First-principles data

## WTi2MoC4 (R3m)
DFT-PBEsol results
density of states within about 0.2 eV of the Fermi level: 0.350 states/eV per atom
shear modulus (Hill average): 195.2 GPa
Young's modulus (Hill average): 486.5 GPa
elastic constant C11: 591.7 GPa
elastic constant C12: 159.0 GPa
elastic constant C13: 207.8 GPa

## Ti3Ge5As (C2)
DFT (LDA) results
density of states within about 0.2 eV of the Fermi level: 0.359 states/eV per atom

## IrB (Immm)
MGGAC results
density of states within about 0.2 eV of the Fermi level: 0.343 states/eV per atom
mean Fermi velocity: 5.490 10⁵ m/s

## Sc5Co4Cu (P4/mmm)
rev-vdW-DF2 results
density of states within about 0.2 eV of the Fermi level: 0.534 states/eV per atom

## In3GaSe6 (R3)
r2SCAN+D3(BJ)-ATM results
density of states within about 0.2 eV of the Fermi level: 0.119 states/eV per atom

## TiPtS2Se2 (P3m1), -3% strain along [1-100], no Poisson relaxation
r2SCAN+D3(BJ) results
density of states within about 0.2 eV of the Fermi level: 0.115 states/eV per atom
energy relative to the unstrained cell: 8.961 meV/atom
uniaxial stress, positive in tension: -4.657 GPa

## Hg2SeTe (R3m)
LDA (VWN) results
density of states within about 0.2 eV of the Fermi level: 0.501 states/eV per atom
mean Fermi velocity: 4.972 10⁵ m/s

## Nb6WPt (I4/mmm)
optB88-vdW results
density of states within about 0.2 eV of the Fermi level: 0.800 states/eV per atom